| Formula | System | Method | Remark | Quadrupole coupling C_Q of ¹¹⁵In [MHz] | Field-gradient asymmetry η |
|---|---|---|---|---|---|
| low-density non-crystalline InGaZnO₄ (mass density 5.53 g/cm³) | In atom (neighbours O at 2.03, 2.15, 2.15 and 2.31 Å; H at 1.81 Å; nearest metal Zn at 3.16 Å; 1.81 Å from the defect) at an O vacancy holding two H (charge 0; as two H on metals; the missing O was bonded to 2 In and 2 Zn; nearest metals In at 2.0 Å, Zn at 2.2 Å, In at 2.3 Å, Zn at 2.5 Å and Zn at 3.5 Å) | r2SCAN | such values missed their lab check, which had only other elements; a learned potential made the glass | -236 | 0.67 |